Calculated properties

1. orthorhombic (Pca2_1) Hf0.5Zr0.5O2(001) ferroelectric capacitor with Ti-terminated TiN(111) electrodes at zero bias, 8 cation planes thick, ordered alloy, rock-salt TiN strained to fit the film, abrupt single-domain model, polarization counted from cubic fluorite, polarized from bottom to top, with one O vacancy between cation planes 4 and 5 from the bottom, on a site that is fourfold in the bulk, one per 79 Å², neutral cell, planes counted from the interface that the polarization points away from: r²SCAN+rVV10 (remark: not checked against measurements; the film became distorted at an interface) defect-induced band shift relative to the Fermi level in cation plane 7 -0.01 eV, defect-induced band shift relative to the Fermi level in cation plane 8 0.00 eV
2. gas-phase reaction MoI → Mo + I: PBE0-D3(BJ) bond dissociation enthalpy at 298 K 249.6 kJ/mol, reaction entropy at 298 K and 1 bar 85 J/(mol K)